Computed values

BiI3, ultrathin sheet; PBE (remark: without LO-TO splitting); highest Γ-point phonon frequency: 142 1/cm
Na2In2O3Se (space group Imm2, No. 44); MACE-MPA-0 (machine-learned potential) (remark: without LO-TO splitting); highest Γ-point phonon frequency: 453 1/cm
Be2AsI (space group P3m1, No. 156); PBE+D3(BJ) (remark: without LO-TO splitting); highest Γ-point phonon frequency: 616 1/cm
ordered AlTe0.5Se0.25S0.25 (space group P3m1, No. 156); PBE+D3(BJ) (remark: without LO-TO splitting); highest Γ-point phonon frequency: 456 1/cm